formula; functional; remark; result
orthorhombic strontium hafnate (010) covered by face-centered cubic platinum(100); r²SCAN+rVV10 with HSE06 band edges; this method failed a lab check: a barrier's change between two metals on one substrate; "electron barrier height 3.23 eV; hole barrier height 2.51 eV"
interface of Al₀.₀₆₂₅Ga₀.₉₃₇₅As₀.₅P₀.₅ with Al₀.₁₈₇₅Ga₀.₈₁₂₅As₀.₇₅P₀.₂₅, coherently strained to (110)-oriented In₀.₁₂₅Ga₀.₈₇₅P; HSE06 with spin–orbit coupling; -; "conduction band offset E_c(Al₀.₁₈₇₅Ga₀.₈₁₂₅As₀.₇₅P₀.₂₅) − E_c(Al₀.₀₆₂₅Ga₀.₉₃₇₅As₀.₅P₀.₅) -0.140 eV; valence band offset E_v(Al₀.₀₆₂₅Ga₀.₉₃₇₅As₀.₅P₀.₅) − E_v(Al₀.₁₈₇₅Ga₀.₈₁₂₅As₀.₇₅P₀.₂₅) -0.123 eV; theoretical band gap E_g of Al₀.₀₆₂₅Ga₀.₉₃₇₅As₀.₅P₀.₅ 1.89 eV; theoretical band gap E_g of Al₀.₁₈₇₅Ga₀.₈₁₂₅As₀.₇₅P₀.₂₅ 1.63 eV"
vertical gallium germanium telluride/molybdenum sulfide selenide heterostructure of monolayers; r²SCAN+rVV10; -; "binding energy per unit area 15.3 meV/Å^2; interlayer distance d 3.58 Å; interlayer dipole step -0.162 eV"
P-6m2 WN(10-10) on R-3m NaInSe2(10-14); r²SCAN+rVV10 with HSE06 band edges; this method failed a lab check: a barrier's change between two metals on one substrate; "electron barrier height 0.725 eV; hole barrier height 1.06 eV"
hexagonal boron nitride (0001)/hexagonal molybdenum diselenide (0001) heterojunction; r²SCAN+rVV10 with HSE06 band edges; -; "valence band offset E_v(BN) − E_v(MoSe₂) -1.44 eV; conduction band offset E_c(BN) − E_c(MoSe₂) 2.68 eV"
R-3m LaCuO2(11-20) on P42/mnm TiO2(100); r²SCAN+rVV10 with HSE06 band edges; -; "valence band offset E_v(LaCuO₂) − E_v(TiO₂) 2.16 eV; conduction band offset E_c(LaCuO₂) − E_c(TiO₂) 2.60 eV"
P63/mmc Zr(10-10) on Pbcn CaNb2O6(110); r²SCAN+rVV10 with HSE06 band edges; this method failed a lab check: a barrier's change between two metals on one substrate; "electron barrier height 0.525 eV; hole barrier height 4.76 eV"
tetragonal HgCdTe₂(100) [zincblende (110)] with a fcc cobalt(111) overlayer; r²SCAN+rVV10; this method failed a lab check: work of separation; work of separation 1.57 J m-2